Calculated properties

Pd9InGa2 (space group P4/mmm) / DFT (r2SCAN) / theoretical bandgap 0.00 eV
FeSr₃NaO₆ (space group R3̄c) / r2SCAN+U / theoretical bandgap 1.54 eV
antimony orthophosphate (space group Cmcm) / DFT (r2SCAN) / theoretical bandgap 4.23 eV
MnLi₅Br₈ (space group Cmmm) / r2SCAN+U / theoretical bandgap 0.42 eV